transition-state theory on optB88-vdW//r2SCAN+rVV10 run on clean Cu(111), pinacolborane adsorbed, cell footprint 0.88 nm², gas pressure set to 10 Pa (remark: not checked against measurements) finished: log10 of the equilibrium fractional coverage of the molecular (non-dissociated) precursor state at 250 °C, ignoring its reactions = -7.1
r2SCAN-D4//PBE0-D3(BJ) run on the gas-phase reaction Be(NMe2)2 → BeH(NMe2) + MeN=CH2 (remark: not checked against measurements; the saddle lies below the separated products) finished: ΔH‡ (298 K), one step = 155.7 kJ/mol